compound	case	theory	¹¹B Fermi contact term A_iso [MHz]	¹¹B anisotropic hyperfine constant b (A∥ = a + 2b) [MHz]	boron-11 quadrupole coupling constant (QCC) [MHz]	local spin population from Voronoi analysis [electrons]
cubic BN	carbon substituting for nitrogen paired with carbon substituting for nitrogen, charge -1, spin 1/2, about C2v symmetry, nucleus: B with 1 C at 1.56 Å and 3 N at 1.57 to 1.58 Å, 1.56 Å from the atom with the most spin, mean of 4 alike	PBEsol on HSE06 geometries	-7.25	0.98	-1.64	0.000